DFT results

With r2SCAN+rVV10, we obtain for Ba<sub>6</sub>N<sub>3</sub>H<sub>2</sub>I [P-3m1] a density of 5.28 g/cc, an energy above the convex hull of competing phases of 19 meV atom⁻¹ and a cohesive energy of 3.73 eV per atom.
Calculations on Pb<sub>3</sub>O<sub>2</sub>(TeO<sub>3</sub>) [Cmc2<sub>1</sub>] with r2SCAN yield a density of 7.80 g/cc, an energy above the convex hull of competing phases of -7 meV atom⁻¹ and a cohesive energy of 4.01 eV per atom. As measured, Pb3O2(TeO3) (cubic) has a density of 6.65 g/cm³ (powder, calculated from X-ray cell).
Calculations on CsSnSb [P6<sub>3</sub>mc] with r2SCAN+rVV10 yield a density of 5.08 g/cc, an energy above the convex hull of competing phases of -13 meV atom⁻¹ and a cohesive energy of 2.80 eV per atom.
Calculations on RbTa(PO<sub>4</sub>)<sub>2</sub> [C2/m] with r2SCAN+rVV10 yield a density of 4.13 g/cc, an energy above the convex hull of competing phases of -14 meV atom⁻¹ and a cohesive energy of 5.96 eV per atom.
Calculations on Na<sub>6</sub>HgCd [Fm-3m] with r2SCAN yield a density of 3.23 g/cc, an energy above the convex hull of competing phases of 33 meV atom⁻¹, a cohesive energy of 1.07 eV per atom and a total DOS at the Fermi energy of 0.35 per eV per atom.
With r2SCAN+rVV10, we obtain for KBr2Cl [P4/mmm] a density of 2.56 g/cc, an energy above the convex hull of competing phases of 66 meV atom⁻¹ and a cohesive energy of 2.38 eV per atom.
With r2SCAN, we obtain for CuTh<sub>3</sub>PO<sub>5</sub> [P3m1] a density of 9.08 g/cc and a cohesive energy of 7.18 eV per atom.
With r2SCAN, we obtain for Ca5Ge3 [I4/mcm] a density of 3.17 g/cc, an energy above the convex hull of competing phases of 1 meV atom⁻¹, a cohesive energy of 3.49 eV per atom and a total DOS at the Fermi energy of 0.21 per eV per atom. When it is measured, the density is 3.16 g/cm³ (Cr5B3 type, single crystal, X-ray density).
With optB86b-vdW, we obtain for NbSe2I2 [C2/m] a density of 5.60 g/cc and an energy above the convex hull of competing phases of -18 meV atom⁻¹.
Calculations on NaSrBi [P6<sub>3</sub>/mmc] with r2SCAN yield a density of 5.26 g/cc, an energy above the convex hull of competing phases of 72 meV atom⁻¹, a cohesive energy of 2.57 eV per atom and a total DOS at the Fermi energy of 0.01 per eV per atom.
Calculations on kermesite (antimony oxysulfide) with r2SCAN+D4 yield a density of 4.93 g/cc. When it is measured, the density is 4.68 g/cm³ (kermesite, specific gravity).
With r2SCAN, we obtain for Rb2GeO3 [Cmc21] a density of 4.01 g/cc and a cohesive energy of 4.19 eV per atom.